Computed values

- hydroxylated (101) face of α-cristobalite SiO2 with 4.9 OH nm⁻² present as single silanols, band of the bend of OH bonded to Si (mixed with the Si-O stretch of OH bonded to Si; motion of the slab's own bonds; 3 modes per cell) at the reacting site before the step O-H* + Hf(OMe)4 → O-Hf(OMe)3* + MeOH, 1.6 nm² cell: r²SCAN+rVV10 band composition (share of the assigned motion) 60 %
- InP (F-43m), recoiling P atom, bonded to 4 In, 144-atom cell at 0 K, kicked along [0.75 0.4 1], 54° from pointing at a bonded neighbour, on a line that passes 1.4 Å from the P atom 3.9 Å ahead: r²SCAN molecular dynamics (remark: not checked against measurements; may be off, as a trajectory didn't conserve energy well; from the kinematics of one head-on collision with a free atom) minimum incident Xe ion energy to transfer the threshold displacement energy (any surviving defect) 16.8 eV, threshold electron energy for any lasting knock-on damage 130 keV